cubic C4 Si1 Sn3 (P-43m) was studied in PBEsol, where its C44 equals 134.6 GPa, its VRH Poisson's ratio equals 0.229, its empirical-model Hv equals 15.39 GPa, its longitudinal sound velocity v_l (polycrystalline) equals 6.803 km s⁻¹, its S-wave velocity of the polycrystalline material equals 4.035 km s⁻¹ and its Debye temperature from elastic constants equals 547.7 K.

hexagonal Te1 Zn1 (P63/mmc) was studied in LDA, where its mean density of states in a window of roughly ±0.2 eV centred on E_F equals 0.274 states/eV per atom and its mean magnitude of the group velocity on the Fermi surface equals 5.919 10⁵ m/s.

Within r²SCAN+rVV10, monoclinic Ge1 O7 Sc2 Si1 (Cm) (ε_biax = +1.6% in the (001) plane, all other strains zero) is found to have an electron band mass of 2.12 m₀.

tetragonal Au1 Na1 O8 Re2 (I-4) was studied in HSE06@PBE, where its calculated E_gap equals 2.66 eV.